Computed values

Compound & Space group & Method & Result \\
\hline
Be2K2TeS4 & Cmcm, no. 63 & hybrid DFT (HSE06) & theoretical least direct gap 2.53 eV \\
BeCl2O4 & C2, no. 5 & DFT (r2SCAN) & density 2.17 g/cm³; energy above competing phases 363 meV/atom; cohesive energy 3.07 eV/atom \\